Crystal, Space group, Theory, Remark, Bulk modulus B [GPa]
RbAu3Te2, P-3m1, optPBE-vdW, doubtful: it relaxed to a cell whose proportions differ from the given one's by over 8%, 13